Calculated properties

Crystal & Space group & System & Theory & Remark & Result \\
\hline
Pb3Si2C & I-4m2 & - & SevenNet-l3i5 (machine-learned potential) & - & formation energy 0.9 eV per atom \\
trigonal ordered Mg$_{0.25}$Cd$_{0.25}$Zn$_{0.5}$S & No. 156 & +3% uniaxial deformation along [0001], cell otherwise fixed & PBEsol+D3(BJ) & - & calculated band gap 1.4 eV \\
As2Te3 & - & sheet, -0.75% uniaxial strain along a shortest lattice vector & PBEsol+D3(BJ) & - & electron affinity 4.1 eV \\
trigonal Cu1 Ni1 Pt1 & No. 156 & - & DFT-PBE & - & density of states within about 0.2 eV of the Fermi level 1.215 states/eV per atom; mean Fermi velocity 3.052 10⁵ m/s; spin polarisation near the Fermi level -63.46 %; largest spin moment on one atom 0.548 μB \\
ordered GeS$_{0.5}$Se$_{0.5}$ & - & 2D slab & DFT-PBE & doubtful & ionization energy 4.4 eV \\
monoclinic Br1 Cs1 Ge1 I2 & No. 8 & - & DFT-PBE & - & bulk modulus 8 GPa \\
hexagonal Cu1 Sn3 Zr5 & No. 193 & - & DFT-r2SCAN & - & volume 21 Å³ per atom \\
γ′-Fe4C & Pm-3m & +3% biaxial strain in the (001) plane & WC & - & density of states at the Fermi level 1.145 states/eV per atom; spin polarisation near the Fermi level -46.87 %; largest spin moment on one atom 2.765 μB \\